Formula, Space group, Method, Remark, Formation enthalpy [eV atom⁻¹]
Al3Ga2P3As2, No. 8, SevenNet-0 (machine-learned potential), -, -0.52
AuAgTe, No. 63, PET-OMat-S (machine-learned potential), doubtful: it relaxed to a cell whose proportions differ from the given one's by over 8%, 0.00
NbTaN2, No. 44, MACE-MPA-0 (machine-learned potential), -, -1.09
Ni3CoSi8, No. 221, LDA, doubtful: it includes the strain energy of another functional's geometry, -0.53
NiCo2Fe3, No. 123, GGA-PBEsol, -, 0.01
WLi3Br6, No. 225, LAK, doubtful: it includes the strain energy of another functional's geometry, -0.94
PbTiSr2O6, No. 123, GGA-PBE, doubtful: it includes the strain energy of another functional's geometry, -2.31
RbAgCl2, P4/mmm, vdW-DF, -, -1.47